Simulation summary

Task: estimate the HSE06+D3 result for MoSe2 (space group P6_3/mmc).
Answer: calculated Eg 1.22 eV
Experiment gives it a band gap of 1.1 eV (n-type).

Task: estimate the r²SCAN result for Li2SiAs2 (space group P-4m2).
Answer: net spin moment 0.00 μB/atom

Q: What does GGA-PBE give for Al2GaNi2 (space group P-3m1)?
A: The ρ is 5.73 g cm⁻³, the formation energy with respect to competing phases is 8 meV atom⁻¹, the cohesive energy is 4.34 eV per atom and the DOS at the Fermi level is 0.28 per eV per atom.

Task: estimate the HSE result for SeO2 (space group Pnma).
Answer: calculated Eg (direct) 5.22 eV

Q: What does HSE06 with spin-orbit coupling give for PbRaO3 (space group Pm-3m)?
A: The HSE06 band gap including spin–orbit coupling is 0.00 eV and the E_inv (HSE06, negative for inverted bands) is -0.44 eV.

Q: What does r2SCAN+rVV10 give for ZrCl4 (space group C2/m)?
A: The ρ is 2.88 g cm⁻³, the formation energy with respect to competing phases is 44 meV atom⁻¹ and the cohesive energy is 4.36 eV per atom.
In the lab, ZrCl4 (P2/c) shows a cohesive energy of 4.28 eV per atom (heats of formation). In the lab, ZrCl4 (phase not stated) shows a density of 2.8 g/cm³ (monoclinic).

Q: What does vdW-DF-cx give for InBr (space group Cmcm)?
A: The formation energy per atom is -0.66 eV per atom.
Measurements on it find a formation enthalpy of -176 kJ/mol (orthorhombic).

Q: What does HSE give for low-temperature PbTl3Br5?
A: The calculated Eg (direct) is 3.69 eV.

Task: estimate the r²SCAN result for NaInO4H4 (space group P1).
Answer: atomic volume 9.6 A^3/atom

Task: estimate the optB86b-vdW result for KTlF2 (space group P4/mmm).
Answer: atomic volume 20.5 A^3/atom

Q: What does r²SCAN give for zinc blende GaN (space group F-43m)?
A: The formation energy per atom is -0.63 eV per atom.
Measurements on GaN (P63mc) find a formation enthalpy of -37.7 kcal/mol (standard heat of formation extracted from N2 equilibrium pressure curve, equilibrium N2 pressure).

Task: estimate the r²SCAN result for InAcSb2 (space group Cmcm).
Answer: atomic volume 33.6 A^3/atom